Calculated properties

Crystal; Case; Functional; Remark; Quadrupole coupling C_Q of ⁷¹Ga [MHz]
a-InGaZnO4 model prepared by cooling at 270 K/ps; "Ga atom (bonded to 4 O; 3.62 Å from the defect) at an O vacancy holding one H (charge -1; as H on metal; the missing O was bonded to 2 In, 1 Ga and 1 Zn; nearest metals In at 1.9 Å, Ga at 1.9 Å, Zn at 2.0 Å, In at 2.7 Å and Ga at 3.6 Å)"; LAK on r2SCAN geometries; "such values missed their lab check; a learned potential made the glass; it may ionize in a larger cell; metals trap two of the electrons, and in HSE06 such forms are almost never as stable as charge +1"; 24.3